Simulation summary

| Crystal | Symmetry | System | Method | Magnetic moment per atom [μB/atom] |
|---|---|---|---|---|
| FePd2Cu | No. 139 | spin spiral, turn angle 90° | DFT-LDA | 0.0 |